We ran scalar-relativistic ωB97M-V on the isolated neutral Ne–Kr diatomic system (lowest state found, referenced to the free atoms) (remark: the same calculation in r2SCAN missed its lab check on noble gases' repulsion below 80 eV) and found that its pair potential V(r) at r = 0.45 Å is 1010.3 eV, its pair potential V(r) at r = 0.5 Å is 756.6 eV, its pair potential V(r) at r = 0.6 Å is 446.2 eV, its pair potential V(r) at r = 0.7 Å is 265.0 eV, its pair potential V(r) at r = 0.8 Å is 159.2 eV and its pair potential V(r) at r = 0.9 Å is 99.20 eV.
When Si2H6(ads) → SiH3SiH2(ads) + H(ads) on acetylacetonate-covered Ir(111) (3.1 ligands/nm²) (1.61 nm² cell, acac: acetylacetonate) is calculated with rev-vdW-DF2 (remark: not checked against measurements; it may split as it lands; the layer rearranges into a lower form than its reference; the layer rearranges into a higher form than its reference, and a lower one may exist; the layer has a lower arrangement that the search missed; the search may have missed a lower arrangement of the layer), the reaction energy with each species adsorbed separately is -1.45 eV.
When the gas-phase reaction AlH2(iPr) → AlH2 + iPr is calculated with a collision-limit estimate on ωB97M(2)//PBE0-D3(BJ) (remark: not checked against measurements), the log10 of an upper bound on the high-pressure rate constant in s⁻¹ at 200 °C is -15.0, the log10 of an upper bound on the high-pressure rate constant in s⁻¹ at 300 °C is -9.2 and the log10 of an upper bound on the high-pressure rate constant in s⁻¹ at 400 °C is -5.1.
We ran harmonic transition-state theory on r²SCAN+rVV10//rev-vdW-DF2 on the reaction CH3C* → CH2C* + H* on Si-terminated C49-TiSi2(021) (axes a < c < b) (remark: the same calculation in rev-vdW-DF2 missed its lab check on barriers) and found that its log10 of the forward rate coefficient in s⁻¹ at 200 °C is 0.7, its log10 of the forward rate coefficient in s⁻¹ at 300 °C is 2.6, its log10 of the forward rate coefficient in s⁻¹ at 400 °C is 4.0 and its log10 of the reverse rate constant in s⁻¹ at 300 °C, per site at unit coverages is 5.4.
We ran r²SCAN+rVV10 on initially bare Al(111), after adsorbing 14.5 F per nm² (0.83 nm² cell) (remark: a rebuilt layer, which a real surface needn't reach; this method missed its lab check on level shifts) and found that its work function Φ is 5.43 eV and its change in surface work function compared with the surface before modification is 1.24 eV.
When gaseous TiH⁺ (triplet, cation of: titanium monohydride) is calculated with ωB97X-D3(BJ), the d(Ti–H) is 1.697 angstrom.
When the gas-phase dissociative ionization e⁻ + WOCl4(SMe2) → WOCl3(SMe2)⁺ + Cl + 2 e⁻ is calculated with ωB97M-V//ωB97X-D3(BJ) (remark: not checked against measurements), the thermodynamic threshold (T = 0 K) is 10.05 eV.
When the reaction O-H* + O-Ta(NMe2)4* → (O)2Ta(NMe2)3* + HNMe2 (later ligand exchange; following O-H* + Ta(NMe2)5 → O-Ta(NMe2)4* + HNMe2; the grafted Ta is bonded to two O of the surface) on amorphous InGaZnO4 with 6.9 OH groups per square nanometer (slab model with a 1.16 nm² lateral cell) is calculated with r²SCAN+rVV10 (remark: one patch of a glass that a learned potential made), the ZPE correction to Ea is -0.06 eV and the difference in zero-point energy between the separated products and the reactant state (products minus reactant) is -0.02 eV.
When the point defect Si_{N} in beta-Si3N4 (C3-symmetric defect with net charge +1) is calculated with RPBE at r²SCAN's lattice, the Si–N bond length at the defect is 1.942 angstrom.
We ran r²SCAN+rVV10 on Sc-doped wurtzite AlN with Sc on 33.3% of cation sites ((0001) film, -1% epitaxial strain, one Al32Sc16N48 SQS supercell) and found that its mean Z*⊥(Al), perpendicular to c is 2.63 e, its average Born effective charge of Al along the c axis is 2.75 e, its mean Z*⊥(Sc), perpendicular to c is 3.01 e, its average Born effective charge of Sc along the c axis is 3.20 e, its mean Z*⊥(N), perpendicular to c is -2.76 e and its average Born effective charge of N along the c axis is -2.90 e.
We ran TASK on r²SCAN+rVV10 geometries on a shorted capacitor of polar (Pca21) HfO2 (001) between N-ended NbN(111) electrodes (8 cation planes thick, rock-salt NbN strained to fit the film, abrupt single-domain model, polarization counted from cubic fluorite) (remark: the same calculation in HSE06 missed its lab check; an electrode reconstructed) and found that its EC − EF at the interface that the polarisation points away from is 3.62 eV, its Schottky barrier for electrons ΦBn (P toward the contact) is 4.78 eV, its Schottky barrier for holes ΦBp (P away from the contact) is 2.33 eV and its hole Schottky barrier height with polarization pointing toward the interface is 1.16 eV.
When a free-standing (100) film of 8 cation layers cut from rock salt (Fm-3m) MgO (2×2 cell, with 1 × (O replaced by 2 Cl) on each face per 35 Å² cell) is calculated with one-shot HSE06 on r²SCAN+rVV10 orbitals and geometries (remark: not checked against measurements; the k-mesh can miss a band edge), the average ionization potential of the two surfaces is 8.62 eV, the electron affinity referenced to the mean vacuum level of the two surfaces is 3.43 eV and the calculated band gap Eg (counting any surface states) is 5.20 eV.
When a single Cl atom inserted into amorphous WN (mean over sampled cells, zero-point vibrations neglected) is calculated with PBEsol on rescaled r²SCAN geometries (remark: not checked against measurements; a most stable site has a host atom moved to another place, and a lower one may have been missed; the glass itself settled at a site, which makes this unsure; a learned potential made the glass), the solution energy Es per dissolved atom at the energetically preferred site, from Cl2 gas is -0.06 eV.
We ran r²SCAN+rVV10 on the etch step *MoO2 + *O → MoO3(g) (the Mo is an adatom, and takes O from the terrace) on Mo(110) with 8.0 O per nm² on its terrace (1.12 nm² cell) (remark: the saddle may be that of another motion) and found that its ZPVE correction to the reaction barrier is -0.02 eV.
When Zn on the Al site at the (101)[010] symmetric tilt grain boundary of θ-CuAl2 (boundary loaded with 1.08 solute atoms per nm²) is calculated with LAK + Landauer transport (remark: the same calculation in r2SCAN missed its lab check on pure metals' clean boundaries; a lower structure of the clean boundary exists; may not be converged), the added area-specific resistance vs. the undoped boundary is -0.013 fΩ m², the RA product is 0.664 fΩ m², the mean reflection coefficient for electrons is 38.8 % and the Landauer conductance divided by cross-sectional area is 0.5852 ×10¹⁵ S/m².
We ran rev-vdW-DF2//r²SCAN+rVV10 on the removal of one surface atom as Ni(g) on Ni(111) slab, initially bare, with S surface coverage of 14.4 atoms per square nanometre (periodic surface cell, 0.62 nm² in area) (remark: not checked against measurements; a rebuilt layer, which a real surface needn't reach; an upper bound; its electronic state is in doubt) and found that its removal energy of the most easily removed site found, with surface species providing any ligands is 4.90 eV.
When antipolar orthorhombic (Pbca) Hf0.5Zr0.5O2 with Ce on 6.25% of the cation sites (clamped to the polar phase's (111) plane at +2% biaxial strain, in its own lowest orientation, one quasi-random Hf15Zr15Ce2O64 cell) is calculated with r²SCAN+rVV10, the effective coordination number of cerium is 6.8, the average bond length lav of Ce is 2.284 angstrom, the effective coordination number of hafnium is 6.8, the average bond length lav of Hf is 2.152 angstrom, the effective coordination number of zirconium is 6.8 and the average bond length lav of Zr is 2.165 angstrom.
When the reaction Ti(Cp)* + H* → Ti* + CpH* on Al-terminated γ-TiAl(110) is calculated with harmonic transition-state theory on rev-vdW-DF2 (remark: this method missed its lab check on barriers; only an estimate, as no saddle converged), the log10 of the forward rate coefficient in s⁻¹ per surface site at 200 °C, for unit coverages of the reactants is -18.7, the log10 of the forward rate coefficient in s⁻¹ per surface site at 300 °C, for unit coverages of the reactants is -13.1, the log10 of the forward rate coefficient in s⁻¹ per surface site at 400 °C, for unit coverages of the reactants is -9.1 and the log10 of the reverse rate constant in s⁻¹ at 300 °C, per site at unit coverages is 11.3.
When the gas-phase dissociative ionization e⁻ + BCl2(OiPr) → BCl(OiPr) + Cl⁺ + 2 e⁻ is calculated with B2GP-PLYP-D3(BJ)//ωB97X-D3(BJ) (remark: not checked against measurements), the thermodynamic threshold (T = 0 K) is 17.96 eV.
When the (21-31) TB in h.c.p. Ru is calculated with PBEsol (remark: the same calculation in r2SCAN missed its lab check), the EGB is 2.117 J/m2.
We ran PBEsol on r²SCAN geometries on Na on Ta's site in amorphous Ta4N5 (mean over sites) (remark: not checked against measurements; a learned potential made the glass) and found that its ΔE_sub, reference: bulk Na, bulk Ta is 1.51 eV.
We ran r²SCAN + SOC on Rh5Si3 in Pbam (r2SCAN structure, axes c < a < b) and found that its ⟨vF⟩ is 2.89 ×10⁵ m/s.
When an N atom (bonded to 2 C) of gaseous 1,2,4-triazole (single molecule in vacuum) is calculated with r²SCAN ΔSCF on r²SCAN+rVV10 geometries, the N 1s BE (vs. E_vac, one-point calibration to experiment) is 405.01 eV, the ΔBE(N 1s) vs. gas-phase NH3 (reference N bonded to 3 H) is -0.51 eV, the initial-state component of the N 1s binding energy shift with respect to N coordinated by 3 H atoms in gaseous NH3 is 0.60 eV and the final-state effect on the N 1s core-electron binding energy shift from N bonded to 3 H in gaseous NH3 is -1.11 eV.
We ran LDA on wurtzite AlN with Ca on 8.33% of the cation sites and Zr on 8.33% of the cation sites ((0001) film at -1% biaxial strain, one quasi-random Al40Ca4Zr4N48 cell) (remark: not checked against measurements) and found that its a-axis length is 3.157 angstrom and its c lattice parameter is 5.047 angstrom.